chalcopyrite-type P₂SiZn by derived from a search for surface states (r2SCAN+rVV10) (remark: may differ on a face or cut of like energy) => surface-to-bulk band gap ratio (semilocal DFT) 65 %